First-principles data

When ScNiAs (#194) is calculated with DFT-r2SCAN, the V/N is 16 Å³/atom.
We ran DFT-PBE on BC2N (Amm2) and found that its enthalpy of formation is -0.4 eV atom⁻¹.
When La3Co11Si4 (P-62m) is calculated with DFT-PBE, the net magnetization is 0.4 μ_B/atom.
When SrFeN (#63) is calculated with DFT-r2SCAN, the D_calc is 4.31 g cm⁻³ and the cohesive energy of the solid is 4.24 eV atom⁻¹.